Q: What does r2SCAN+rVV10 give for La₄S₂SeSi (space group P2/m, monoclinic)?
A: The number of electrons in occupied 5d states per La atom is 2.0, the number of electrons in occupied 4f states per La atom is 0.2, the centre of gravity of the occupied La 4f states with respect to the Fermi energy is -2.24 eV, the number of electrons in occupied 3p states per Si atom is 3.0, the centre of gravity of the occupied Si 3p states with respect to the Fermi energy is -1.42 eV and the number of electrons in occupied 4p states per Se atom is 4.5.

Task: estimate the r²SCAN result for Al₁₂CoCr (space group Amm2, orthorhombic).
Answer: ρλ figure of merit along the worst transport axis 53.2 ×10⁻¹⁶ Ω m²

Q: What does r²SCAN give for Ni4Pt3Zn (space group Pmma)?
A: The density of states at the Fermi level is 0.75 per eV per atom.

Q: What does r²SCAN give for Rb2SrZn3F12 (space group R-3m)?
A: The density of states at the Fermi level is 0.23 per eV per atom.

Task: estimate the GW (G₀W₀@r2SCAN) result for Bi₂Ca₂O₇ (space group Imma, orthorhombic).
Answer: theoretical minimum direct band gap 2.16 eV, Z factor at the valence band edge 0.73, quasiparticle renormalization factor Z at the CBM 0.78, theoretical band gap with SOC 2.18 eV and theoretical minimum direct band gap with spin-orbit coupling 2.18 eV

Task: estimate the r2SCAN+rVV10 result for CaZn2Cl6 (space group C2/m).
Answer: b-axis hole mass m_h,b 0.97 m₀, effective mass of holes at an angle of 2° to [101] 15 m₀ and effective mass of holes at an angle of 10° to [101̄] 46 m₀

Q: What does r²SCAN give for GaIrMnTi (space group I4̄m2, tetragonal)?
A: The E_f is -0.63 eV/atom.

Task: estimate the r2SCAN+rVV10 result for RuTe₄W₂ (space group P1, triclinic).
Answer: elastic stiffness C44 14.0 GPa, elastic stiffness C55 17.1 GPa, elastic stiffness C66 17.6 GPa, elastic stiffness C14 1.4 GPa, elastic stiffness C15 0.6 GPa and elastic stiffness C16 -1.5 GPa

Q: What does r2SCAN+rVV10 give for C₁₃H₈F₂O (space group C2/c, monoclinic)?
A: The electron effective mass m_n* (density of states) is 6.7 m₀, the N_c at 300 K is 4.3e+20 per cm³, the E_CB2 − E_CB1 is 0.18 eV, the m_h* is 37 m₀, the m_dh* is 12 m₀ and the N_v at 300 K is 1e+21 per cm³.

Task: estimate the r²SCAN result for Ag₂Ba₃Pd₂Zn₄ (space group P3̄m1, trigonal).
Answer: L* value 80, a* value 1, CIELAB yellow-blue coordinate b* 3 and C* (CIELAB color) 3

Q: What does r2SCAN shifted to the HSE06 gap give for NaO₄Os (space group I4₁/a, tetragonal)?
A: The long-wavelength refractive index is 2.13, the ε_inf is 4.53, the refractive index n (λ = 589 nm) is 2.09, the birefringence Δn at long wavelengths is 0.025, the birefringence at 589 nm is 0.511 and the threshold energy for direct absorption of 1 per micrometer is 2.02 eV.

Task: estimate the r²SCAN result for TcO2F (space group Imma).
Answer: 450 nm reflectance 17 %, 550 nm reflectance 63 %, 633 nm reflectance 64 % and 650 nm reflectance 64 %

Task: estimate the r²SCAN result for AlSc₂Y (space group P4/mmm, tetragonal).
Answer: real relative permittivity (n² − k²) at 633 nm -8.3 and ε″(633 nm) 15

Task: estimate the r²SCAN result for N₂SSe₂Y₄ (space group C2/m, monoclinic).
Answer: E_f -2.17 eV/atom

Task: estimate the r²SCAN result for Sc3Ni2Ge4 (space group C2/m).
Answer: 450 nm reflectance 47 %, 550 nm reflectance 48 %, 633 nm reflectance 49 % and 650 nm reflectance 49 %

Q: What does r2SCAN+rVV10 give for S₃SiTl₂ (space group P1̄, triclinic)?
A: The elastic stiffness C44 is 9.5 GPa, the elastic stiffness C55 is 12.1 GPa, the elastic stiffness C66 is 10.0 GPa, the elastic stiffness C14 is 1.0 GPa, the elastic stiffness C15 is -8.1 GPa and the elastic stiffness C16 is -5.5 GPa.

Q: What does r²SCAN give for MoV₆W (space group P4/mmm, tetragonal)?
A: The minimum vanadium–molybdenum bond distance d_min is 2.62 angstrom, the NN V–V separation is 2.62 angstrom and the minimum vanadium–tungsten bond distance d_min is 2.63 angstrom.

Task: estimate the r²SCAN result for Cu₂Ga₂NiPdTi₂ (space group P4̄m2, tetragonal).
Answer: absorptive part of the interband relative permittivity at 3 eV 14 and absorptive part of the interband relative permittivity at 5 eV 10

Task: estimate the r²SCAN result for O₂Sc₃Se₂ (space group C2/m, monoclinic).
Answer: elastic stiffness C11 151 GPa, elastic stiffness C12 79.6 GPa, elastic stiffness C13 54.4 GPa, elastic stiffness C22 188 GPa, elastic stiffness C23 39.5 GPa and elastic stiffness C33 187 GPa

Task: estimate the r2SCAN+rVV10 result for Au₂Bi₄Pd (space group C2/m, monoclinic).
Answer: Bader volume averaged over Pd sites 19.3 Å3, Bader volume averaged over Au sites 24.6 Å3 and Bader volume averaged over Bi sites 27.8 Å3

Q: What does r2SCAN+rVV10 give for Cl₂Ge₃La₃ (space group C2/m, monoclinic)?
A: The optical absorption per unit volume of a small spherical particle in water between 400 and 700 nm is 11 μm²/μm³ and the optical absorption per unit volume of a small spherical particle in water between 700 and 1350 nm is 6.7 μm²/μm³.

Q: What does r²SCAN give for Ca₇Mg₂Sr₂ (space group C2/m, monoclinic)?
A: The Bader volume averaged over Sr sites is 29.1 Å3, the Bader volume averaged over Ca sites is 35.9 Å3 and the Bader volume averaged over Mg sites is 73.6 Å3.

Q: What does r²SCAN give for IrK₂O₆Th (space group Fm3̄m, cubic)?
A: The minimum iridium–oxygen bond distance d_min is 1.92 angstrom, the minimum thorium–oxygen bond distance d_min is 2.28 angstrom and the minimum potassium–oxygen bond distance d_min is 2.98 angstrom.

Task: estimate the r2SCAN+rVV10 result for Cs₃Te₃Ti (space group C2/m, monoclinic).
Answer: Ti-projected spin moment magnitude from a calculation with spin-orbit coupling 0.45 μB